We ran HSE06 on MgBH5 in C2/c and found that its mean distance from the Mg site to its 2 nearest neighbours is 1.798 Å.